Calculated properties

DFT-HSE06 gives a mercury atom occupying a gallium lattice site (HgGa) in zinc-blende GaP (charge 0, spin 1/2, about Cs symmetry, nucleus: Hg with 4 P at 2.47 to 2.54 Å, part of the defect, 2.54 Å from the atom with the most spin) (remark: probably depends on the cell's size; sensitive to the k-mesh; the isotropic part lacks core polarization) a Hg-199 hyperfine principal value with the smallest modulus of -292 MHz, a Hg-199 hyperfine principal value with the intermediate modulus of -483 MHz and a principal ¹⁹⁹Hg hyperfine coupling largest in magnitude of -496 MHz.